Simulation summary

Ru(101̄0) slab, initially bare, with F surface coverage of 26.2 atoms per square nanometre, removal of one surface atom as RuF2(g), surface unit cell of 0.92 nm²; RPBE//r2SCAN+rVV10 (remark: not checked against measurements; a rebuilt layer, which a real surface needn't reach; an upper bound; its electronic state is in doubt); E_removal (easiest site found, any ligands from the surface) 2.78 eV
OH-terminated α-cristobalite SiO₂(101) with 4.9 single Si-OH groups per nm², band of the O-H stretch of OH bonded to Si (one mode per cell) at the reacting site after the step O-H* + SiH2I2 → O-SiH2I* + HI, 1.6 nm² supercell; r2SCAN+rVV10 (remark: such values missed their lab check in r2SCAN+rVV10; the product may have lower forms); harmonic normal-mode frequency 3839 1/cm; anharmonic wavenumber estimated from a Morse potential 3654 1/cm; ν̃_harm with H replaced by ²H 2796 1/cm
h-boron nitride, vacancy–Be complex (Va(N)–Be(B)), at the measured lattice, charge -1, spin 1/2, about C2v symmetry, nucleus: N with 3 B at 1.46 to 1.52 Å, 1.52 Å from the atom with the most spin, mean of 2 alike; DFT-HSE06; smallest-magnitude principal value of the ¹⁴N hyperfine tensor -1.35 MHz; nitrogen-14 hyperfine interaction tensor eigenvalue with the middle absolute value -3.05 MHz; largest-magnitude principal value of the ¹⁴N hyperfine tensor -3.30 MHz; core spin-polarisation contribution to the ¹⁴N Fermi contact term -0.05 MHz
the reaction SiClI* → SiI* + Cl* on Mo/Si-terminated tetragonal MoSi2(110); rev-vdW-DF2 (remark: not checked against measurements); ΔrE for separately adsorbed species -0.14 eV
4H-carborundum, Ru interstitial (Ruᵢ), 4H polytype, charge +1, spin 1/2, about Cs symmetry, nucleus: Si with 4 C at 1.88 Å, 3.76 Å from the atom with the most spin; DD-PBE0 on HSE06 geometries; Voronoi atomic spin population ρ 0.023 electrons
amorphous In-Ga-Zn-O (In:Ga:Zn = 4:1:1), In atom (bonded to 5 O; 2.58 Å from the defect) at interstitial H (charge -1; as a hydroxyl; nearest metals Ga at 2.5 Å, Ga at 2.5 Å, In at 2.6 Å, In at 2.7 Å and In at 2.8 Å); HSE06 on r2SCAN geometries (remark: such values missed their lab check, which had only other elements; a learned potential made the glass; the structure isn't a minimum in HSE06; metals trap two of the electrons, and in HSE06 such forms are almost never as stable as charge +1); indium-115 quadrupolar coupling C_Q 231 MHz
monoclinic HfO2 [P21/c], substitutional technetium on the hafnium site, charge -2, spin 1/2, about C1 symmetry, nucleus: Tc with 6 O at 2.07 to 2.33 Å, part of the defect and with the most spin; PBEsol on HSE06 geometries (remark: transition-metal guests' couplings missed their lab check; the orbital term is left out, and may be large); ⁹⁹Tc Fermi-contact hyperfine constant -239 MHz; ⁹⁹Tc dipolar hyperfine constant b (A∥ = a + 2b) 110 MHz
an extra Li atom in amorphous HfO2, charge +1, Fermi level at mid-gap, mean over cells' lowest sites; DFT-r2SCAN (remark: not checked against measurements; a learned potential made the glass); E_sol (ref. bulk Li) -2.27 eV; solution energy (atomic Li reference) -3.85 eV
GaSb [F-43m], interstitial F at the Ga core of the 90° Shockley partial, Burgers vector 1/6⟨112⟩, line along ⟨110⟩, glide plane (111), core structure: glide set, with the double-period reconstruction, one defect per 17.3 Å of line; DFT-r2SCAN (remark: this method missed its lab check in Si; depends on the cell, as carriers may sit on the other dislocation); binding energy to the dislocation (positive = attractive) for a mid-gap Fermi level, charge state 0 at the core and -1 in the bulk 1.06 eV; Eb to the dislocation (q = -1, Eb > 0 attractive) 0.13 eV
beta-Ga2O3 [C2/m], C on O's site, charge -1, spin 1/2, on the O site with 3 Ga at a mean 1.87 Å, about Cs symmetry, nucleus: Ga with 1 C at 1.90 Å and 5 O at 1.97 to 2.24 Å, 1.9 Å from the atom with the most spin; r2SCAN on HSE06 geometries; CQ(⁶⁹Ga) -60.8 MHz; Voronoi atomic spin population ρ 0.003 electrons
the reaction Rh(EtCp)(cod)* → Rh(cyclo[CCH2CH2CHCHCH2CH2CH])(EtCp)* + H* on Rh(211) precovered with 7.9 O per nm², 1.78 nm² cell, cod: 1,5-cyclooctadiene; harmonic transition-state theory on RPBE//rev-vdW-DF2 (remark: the layer rearranges into a higher form than its reference, and a lower one may exist; may be too fast, as any rise to the separated fragments isn't counted; the reactant is unbound in this method, so this means little); log10 of the forward rate coefficient in s⁻¹ at 200 °C -9.0; log10 of the forward rate coefficient in s⁻¹ at 300 °C -5.3; log10 of the forward rate coefficient in s⁻¹ at 400 °C -2.7
Aurivillius-phase SrBi2Ta2O9 [Cmc21], interstitial Ag; DFT-HSE06 (remark: a further charge may be stable; a lower state may be missing; this method missed its lab check); most positive thermodynamically stable charge state 3 e; lowest stable charge state 0.00 e